Simulation summary

Formula, Case, Method, Remark, Effective correlation energy U_eff at charge state -2 [eV]
C_i near the interface of nitrided SiO₂ with polar-face 4H-SiC, "0.6 Å into the amorphous SiO2 from interface 2, the C face, (000-1), of 4H-SiC against nitrided SiO2, bonded to 1 C + 3 Si at charge +2, bonded to 1 C + 2 Si at charge -4", DFT (r2SCAN), one site in one model; includes a wider rearrangement of the stack; its rebonding leaves an atom further out short of a bond; the defect moves or rebonds away from this site; not converged with the cell's size; the same calculation in HSE06 missed its lab check, -0.11